Calculated properties

Al3Sr2Ge (space group R-3m), keeping the Sr2Al3Sn lattice
functional: HSE12s
calculated band gap: 0.00 eV

PbGa2Br6 (space group R3), -4.5% equibiaxial strain in (0001)
functional: HSE06+D3
strain normal to the (0001) plane: 1.607 %

Sr2Ge (space group Fm-3m)
functional: AM05
lowest optical phonon at the zone centre (negative if imaginary): 120.3 cm⁻¹

Cs2InBiI6 (space group R-3)
functional: MS-B86bl
volume: 52.8 Å³ per atom

La4N2S3 (space group C2/c)
functional: hybrid DFT (HSE06)
calculated band gap: 2.58 eV

Au2ScMg (space group P4/mmm)
functional: SOGGA
formation energy: -0.70 eV per atom

SnAlPt (space group F-43m)
functional: PET-OMat-S (machine-learned potential)
lowest optical phonon at the zone centre (negative if imaginary): 150.2 cm⁻¹

Al2GaInP4 (space group P-42m), ε_[001] = +1.6%, uniaxial
functional: hybrid DFT (HSE06)
volume: 21.7 Å³ per atom

GaMnInF6 (space group P312), -3% equibiaxial strain in (0001)
functional: DFT (r2SCAN)
remark: without LO-TO splitting
highest zone-center phonon: 514 cm⁻¹

Co2B (space group I4/mcm), at 8 GPa
functional: hybrid DFT (HSE06)
calculated band gap: 0.00 eV
experiment: Co2B (I4/mcm) at ambient pressure: band gap 0 eV (a metal, no gap)

InB4NAs4 (space group R3m), -2.4% equibiaxial strain in (10-10)
functional: DFT (r2SCAN)
energy relative to the unstrained cell: 17.91 meV/atom
mean in-plane stress, positive in tension: -8.790 GPa

chalcopyrite copper aluminum disulfide
functional: PBEsol+D3(BJ)+U
calculated band gap: 2.38 eV
experiment: band gap 3.6 eV (chalcopyrite)

InBi3S6 (space group R3m), +1.5% equibiaxial strain in (0001)
functional: rVV10
remark: without LO-TO splitting
highest zone-center phonon: 250 cm⁻¹

PbTi8Ge3 (space group Imm2)
functional: DFT (PBEsol)
formation energy: -0.48 eV per atom

AsP3O4F4 (space group P1)
functional: r²SCAN+D3(BJ)
lowest optical phonon at the zone centre (negative if imaginary): 56.97 cm⁻¹

LaGaOSe2 (space group Pbcm)
functional: DFT (r2SCAN)
highest zone-centre vibration of the computed cell: 666.9 cm⁻¹

Ga2AlP2As (space group Imm2), +3% biaxial strain in the (010) plane
functional: DFT (r2SCAN)
energy relative to the unstrained cell: 20.55 meV/atom
mean in-plane stress, positive in tension: 5.078 GPa

Rb2TeCl4I2 (space group I4/m)
functional: r²SCAN-L
volume: 35.3 Å³ per atom

RhRuZr2 (space group Fm-3m)
functional: DFT (PBEsol)
bulk modulus: 189 GPa

cubic cadmium telluride, -1% equibiaxial strain in (111)
functional: WC
energy relative to the unstrained cell: 1.738 meV/atom
mean in-plane stress, positive in tension: -0.751 GPa

VMoC (space group I-42d)
functional: DFT (PBEsol)
formation energy: -0.28 eV per atom

AlZnCa (space group P4/nmm)
functional: DFT (r2SCAN)
volume: 22.6 Å³ per atom

Hg5CdS2Se4 (space group P1), +0.5% equibiaxial strain in (001)
functional: DFT (r2SCAN)
lowest optical phonon at the zone centre (negative if imaginary): 19.44 cm⁻¹

CuPt-ordered In2SbAs
functional: DFT (r2SCAN)
density: 5.560 g/cm³
mean distance to the nearest neighbour: 2.697 Å
lattice constant a: 4.480 Å
lattice constant c: 21.97 Å
mean distance from the Sb site to its 4 nearest neighbours: 2.799 Å